Simulation summary

Neutral Rh on the Ga site (5-fold site) in Ga3InRh4Ca2 (P-4m2) (relative to the pure elements, supercell of 30 atoms) was studied in r²SCAN+SOC (remark: doubtful), where its E_f equals 2.5 eV.
Te4As3PS2 (Cm) was studied in rVV10, where its bulk modulus B equals 24 GPa.